Calculated properties

Crystal; Space group; System; Method; DOS within ~0.4 eV of E_F [states/eV per atom]; Degree of spin polarisation around E_F [%]; net magnetic moment of the simulation cell (spin only) [μ_B]; Maximum site-projected spin moment [μ_B]
IrRh6Co7; P3m1; copper incorporated on the cobalt sublattice (CuCo) (site 7 of 7), 4.76% Cu; r2SCAN; 1.001; -18.41; 49.48; 2.100